Computed values

Cu3Au-type Pt<sub>3</sub>Zn, (111) surface plane, 6.7 Å film by PBEsol -> surface energy 1.77 J/m²